{"compound": "Mg3CuGa12", "space_group": "P4/mmm", "method": "r2SCAN", "E_f [eV atom⁻¹]": 0.00}
{"compound": "orthorhombic Sr2Ni2Rh", "space_group": "Immm", "method": "r2SCAN", "E_f [eV atom⁻¹]": -0.09}
{"compound": "orthorhombic CsCuThSe3", "space_group": "Cmcm", "method": "r2SCAN+rVV10", "E_f [eV atom⁻¹]": -1.56}
{"compound": "orthorhombic MnVO4", "space_group": "Cmcm", "method": "r2SCAN+U", "E_f [eV atom⁻¹]": -2.19}
{"compound": "Mn2CoRu", "space_group": "P4/mmm", "method": "r2SCAN", "E_f [eV atom⁻¹]": -0.14}
{"compound": "NaLiGaI3", "space_group": "P21/m", "method": "r2SCAN+rVV10", "E_f [eV atom⁻¹]": -0.98}
{"compound": "monoclinic Cs3IBr", "space_group": "P2_1/m", "method": "r2SCAN+rVV10", "E_f [eV atom⁻¹]": -1.47}
{"compound": "monoclinic NaSeO2", "space_group": "P2/c", "method": "r2SCAN+rVV10", "E_f [eV atom⁻¹]": -1.31}
{"compound": "orthorhombic FePaF6", "space_group": "Immm", "method": "r2SCAN+U", "E_f [eV atom⁻¹]": -3.50}
{"compound": "tetragonal Ta4S9Br8", "space_group": "I4mm", "method": "r2SCAN+rVV10", "E_f [eV atom⁻¹]": -0.92}
{"compound": "Y5Si3", "space_group": "I4/mcm", "method": "r2SCAN", "E_f [eV atom⁻¹]": -0.72}
{"compound": "CoW3(PO4)6", "space_group": "R3", "method": "r2SCAN+U", "E_f [eV atom⁻¹]": -2.28}
{"compound": "RbNa3WO5", "space_group": "C2/m", "method": "r2SCAN", "E_f [eV atom⁻¹]": -2.16}
{"compound": "HfVFe4", "space_group": "F-43m", "method": "r2SCAN", "E_f [eV atom⁻¹]": -0.11}
{"compound": "tetragonal Li2YbVF8", "space_group": "I-4", "method": "r2SCAN+U", "E_f [eV atom⁻¹]": -3.48}
{"compound": "monoclinic Sr2Ca2Co3FeO12", "space_group": "Pm", "method": "r2SCAN+U", "E_f [eV atom⁻¹]": -1.96}